When tetragonal Fe3Co2Ni (P4/mmm) is calculated with PBE, the unit cell dimension a is 2.871 angstrom, the length of lattice vector c is 8.412 angstrom, the mass density is 8.240 g/cm³ and the avg. NN distance rNN is 2.461 angstrom.